First-principles data

formula & symmetry & case & method & remark & result \\
\hline
Li2HCl & R-3m & uniaxially strained by +3% along [1-100], zero transverse strain & DFT (PBEsol) & - & average nearest-neighbour interatomic distance 2.296 Å; shortest center-to-vertex distance in the H coordination polyhedron 2.245 Å; d_max from H to its first coordination shell 2.326 Å \\
NbSiC2 & R3m & +2.25% shear strain between [1-100] and [11-20] & DFT (PBE) & - & average nearest-neighbour interatomic distance 1.962 Å; shortest center-to-vertex distance in the Si coordination polyhedron 1.920 Å; d_max from Si to its first coordination shell 1.959 Å \\
Ga5AlP6 & Cm & +0.75% shear deformation between [001] and [010] & DFT (PBE) & - & average nearest-neighbour interatomic distance 2.380 Å; shortest center-to-vertex distance in the Ga coordination polyhedron 2.380 Å; d_max from Ga to its first coordination shell 2.389 Å \\
Sn3PbO4 & - & sheet, +0.8% uniaxial strain in its plane, at right angles to a shortest lattice vector & DFT (PBEsol) & - & average nearest-neighbour interatomic distance 2.225 Å; separation of the outermost nuclei along the surface normal 2.429 Å; shortest center-to-vertex distance in the Pb coordination polyhedron 2.330 Å; d_max from Pb to its first coordination shell 2.330 Å; lateral strain ε_lat (in-plane) -0.002 % \\
GeIn2STe3 & - & two-dimensional (2D) nanosheet & DFT-LDA & - & average nearest-neighbour interatomic distance 2.778 Å; separation of the outermost nuclei along the surface normal 9.996 Å; unit-cell edge length a 4.006 Å; mean bond length between the In site and its 6 nearest neighbours 2.832 Å \\
Rb2AuCuO4 & Amm2 & using the Cs2AuCuO4 cell parameters & DFT (PBEsol) & doubtful & average nearest-neighbour interatomic distance 2.110 Å \\
TaWS2Se2 & P3m1 & uniaxially strained by +2.4% along [1-100], zero transverse strain & PBE+D3(BJ) & - & average nearest-neighbour interatomic distance 2.494 Å; shortest center-to-vertex distance in the W coordination polyhedron 2.429 Å; d_max from W to its first coordination shell 2.566 Å \\
ordered HgTe0.75Se0.25 & P-43m & using the Cd4Te3Se cell parameters & DFT (PBE) & - & average nearest-neighbour interatomic distance 2.780 Å; mean bond length between the Hg site and its 4 nearest neighbours 2.822 Å \\